Computed values

According to rVV10, TaMo3Se6Te2 (P-6m2) has an energy of formation of -0.46 eV/atom.

According to r2SCAN+D3(BJ)-ATM, a neutral In vacancy in Ti3InO (Cmcm) (30-atom cell) has a density of states within about 0.4 eV of the Fermi level of 0.663 states/eV per atom.

According to BEEF-vdW, a neutral Pd vacancy (VPd) (next to 2 As and 2 Ge) in Pd₄La₂Ge₃As (P4mm) (30-atom simulation cell) has a density of states within about 0.4 eV of the Fermi level of 0.538 states/eV per atom.

At the r²SCAN level, a neutral Sn-on-Ag antisite defect (SnAg) in silver tin selenide Ag₃SnSe₃ (R3̄) (28-atom simulation cell) shows a density of states within about 0.4 eV of the Fermi level of 0.188 states/eV per atom.

According to rVV10, Cd substituting for Ga (site 3 of 4) in Ga2TeSe (P-1) (1 in 16) has a lattice constant a of 4.052 Å, a lattice constant b of 6.971 Å, a lattice constant c of 16.75 Å, a mean distance from the doped site to its 4 nearest neighbours of 2.685 Å and a change in volume per atom of 0.094 %.

At the MS0 level, the (100) facet of ordered Ba₀.₅Ca₀.₅ (P4/nmm) (d_slab = 14.0 Å) shows a density of states within about 0.2 eV of the Fermi level of 1.115 states/eV per atom.

According to HSE, an As-for-S substitution (AsS) in In₄HgP₄S (R3m) (substitution level 1/4) (remark: doubtful: it includes the strain energy of another functional's geometry) has a substitution energy of 1.77 eV.

At the HSE level, ordered CsRb₀.₅KLi₀.₅Bi (R3m) shows a density of 4.044 g/cm³, a mean distance to the nearest neighbour of 3.395 Å, a lattice constant a of 6.337 Å, a lattice constant c of 30.26 Å, a mean distance from Rb to its 14 nearest neighbours of 4.130 Å and a mean distance from Cs to its 14 nearest neighbours of 4.144 Å.

At the DFT-LDA level, Mn₉SiGe₂ (P3̄m1) (remark: doubtful: it includes the strain energy of another functional's geometry) shows an energy of formation of 0.19 eV/atom.

At the DFT-LDA level, the strontium tin selenide SrSn₂Se₃ (P3̄m1) shows a calculated widest gap near the Fermi level of 0.359 eV and a calculated gap between filled and empty levels of 0.359 eV.

According to r²SCAN, AlGa₂B₃As₆ (P1) has a lattice constant a of 3.670 Å, a lattice constant b of 7.471 Å and a lattice constant c of 8.250 Å.

According to BEEF-vdW, Ba₃Na₃AsSb₂ (P6̄2m) (remark: doubtful: it includes the strain energy of another functional's geometry) has an energy of formation of -0.87 eV/atom.